Formula & Case & Functional & Remark & Result \\
\hline
wurtzite ZnO co-doped with Li (8.33% of cation sites) and Ga (8.33% of cation sites) & stress-free, one quasi-random Zn40Li4Ga4O48 cell, single domain & r2SCAN+rVV10 & - & clamped-ion piezoelectric constant e33 -0.60 C/m²; ionic contribution to the piezoelectric coefficient e33 1.92 C/m²; clamped-ion elastic modulus C33 307 GPa \\
Pca2₁ Hf$_{0.5}$Zr$_{0.5}$O$_{2}$ with 6.25% Ba on cation sites, compensated by vacancies on 3.12% of O sites & (111) film at -2% biaxial strain, one quasi-random Hf15Zr15Ba2O62 cell, single domain, axis 1 the long one and 3 along the polarization as counted from fluorite & r2SCAN+rVV10 & - & clamped-ion piezoelectric constant e33 0.55 C/m²; ionic contribution to the piezoelectric coefficient e33 -3.03 C/m²; clamped-ion elastic modulus C33 427 GPa \\
Pca2₁ Hf$_{0.5}$Zr$_{0.5}$O$_{2}$ with 3.12% Be on cation sites, compensated by vacancies on 1.56% of O sites & (111) film at +2% biaxial strain, one quasi-random Zr16Hf15BeO63 cell, single domain, axis 1 the long one and 3 along the polarization as counted from fluorite & r2SCAN+rVV10 & - & clamped-ion piezoelectric constant e33 0.56 C/m²; ionic contribution to the piezoelectric coefficient e33 -1.65 C/m²; clamped-ion elastic modulus C33 419 GPa \\
Nd-doped wurtzite GaN with Nd on 8.33% of cation sites & stress-free, one quasi-random Ga44Nd4N48 cell, single domain & r2SCAN+rVV10 & - & clamped-ion piezoelectric constant e33 -0.91 C/m²; ionic contribution to the piezoelectric coefficient e33 1.87 C/m²; clamped-ion elastic modulus C33 419 GPa \\
wurtzite AlN with B on 4.17% of the cation sites & (0001) film at 0% biaxial strain, one quasi-random Al46B2N48 cell, single domain & r2SCAN+rVV10 & - & clamped-ion piezoelectric constant e33 -0.44 C/m²; ionic contribution to the piezoelectric coefficient e33 1.91 C/m²; clamped-ion elastic modulus C33 485 GPa \\
wurtzite Al$_{0.67}$Sc$_{0.33}$N alloyed with Ca at 8.33% of the metal sites and O at 8.33% of the non-metal sites & stress-free, one quasi-random Al28Sc16Ca4N44O4 cell, single domain & r2SCAN+rVV10 & - & clamped-ion piezoelectric constant e33 -0.46 C/m²; ionic contribution to the piezoelectric coefficient e33 2.86 C/m²; clamped-ion elastic modulus C33 342 GPa \\
polar orthorhombic (Pca21) Hf0.5Zr0.5O2 with Al on 6.25% of the cation sites and compensating vacancies on 1.56% of the O sites & (111) film at +1% biaxial strain, one quasi-random Hf15Zr15Al2O63 cell, single domain, axis 1 the long one and 3 along the polarization as counted from fluorite & r2SCAN+rVV10 & - & clamped-ion piezoelectric constant e33 0.54 C/m²; ionic contribution to the piezoelectric coefficient e33 -1.79 C/m²; clamped-ion elastic modulus C33 438 GPa \\
ZrO$_{2}$ (Pca2₁) doped with Ce at 6.25% of the cation sublattice & (111) film at +2% biaxial strain, one quasi-random Zr30Ce2O64 cell, single domain, axis 1 the long one and 3 along the polarization as counted from fluorite & r2SCAN+rVV10 & - & clamped-ion piezoelectric constant e33 0.64 C/m²; ionic contribution to the piezoelectric coefficient e33 -2.31 C/m²; clamped-ion elastic modulus C33 402 GPa \\
Pca2₁ Hf$_{0.5}$Zr$_{0.5}$O$_{2}$ with 6.25% Sc on cation sites, compensated by vacancies on 1.56% of O sites & (001) film at 0% biaxial strain, one quasi-random Hf15Zr15Sc2O63 cell, single domain, axis 1 the long one and 3 along the polarization as counted from fluorite & r2SCAN+rVV10 & - & clamped-ion piezoelectric constant e33 0.61 C/m²; ionic contribution to the piezoelectric coefficient e33 -1.92 C/m²; clamped-ion elastic modulus C33 435 GPa \\
Mg-doped wurtzite ZnO with Mg on 33.3% of cation sites & (0001) film at -2% biaxial strain, one quasi-random Zn32Mg16O48 cell, single domain & r2SCAN+rVV10 & - & clamped-ion piezoelectric constant e33 -0.54 C/m²; ionic contribution to the piezoelectric coefficient e33 1.70 C/m²; clamped-ion elastic modulus C33 327 GPa \\
polar orthorhombic (Pca21) Hf0.5Zr0.5O2 with Er on 12.5% of the cation sites and compensating vacancies on 3.12% of the O sites & stress-free, one quasi-random Hf14Zr14Er4O62 cell, single domain, axis 1 the long one and 3 along the polarization as counted from fluorite & r2SCAN+rVV10 & functionals disagree widely & clamped-ion piezoelectric constant e33 0.50 C/m²; ionic contribution to the piezoelectric coefficient e33 -1.22 C/m² \\
wurtzite AlN co-doped with Mg (8.33% of cation sites) and Ti (8.33% of cation sites) & (0001) film at -2% biaxial strain, one quasi-random Al40Mg4Ti4N48 cell, single domain & r2SCAN+rVV10 & - & clamped-ion piezoelectric constant e33 -0.59 C/m²; ionic contribution to the piezoelectric coefficient e33 1.97 C/m²; clamped-ion elastic modulus C33 475 GPa \\